Calculated properties

## gaseous Ni(OAc)2, name: bis(acetato)nickel
G0W0@ωB97X-D3(BJ)//ωB97X-D3(BJ) results
remark: not checked against measurements; a ground state's spin is unsure
ionisation energy of occupied level 31, counted from the highest, degenerate levels grouped: 33.5 eV